Simulation summary

| compound | symmetry | theory | result |
|---|---|---|---|
| SnOF2 | P2_1 | r²SCAN | electron effective mass along the b axis 0.33 m_0; conduction-band effective mass normal to that direction 0.38 m_0 |
| Ga2SnO4 | Ama2 | r²SCAN | electron effective mass along the c axis 0.88 m_0; electron effective mass along the b axis 0.90 m_0; electron effective mass along a 1.1 m_0 |
| CrGeS3 | R-3 | r2SCAN+rVV10 | effective mass of conduction electrons within the a–b plane 1.3 m_0; electron effective mass along the c axis 5.8 m_0 |
| Ca5Co2N6 | C2/c | r²SCAN | effective mass of electrons at an angle of 8° to the normal of the ab plane 3.8 m_0; electron effective mass along the b axis 4.6 m_0; electron mass 8° off the a-axis 10 m_0 |